DFT results

According to MS2, CaPd2Ti (P4/mmm) (remark: doubtful: it includes the strain energy of another functional's geometry) has a ΔEf of -0.55 eV per atom.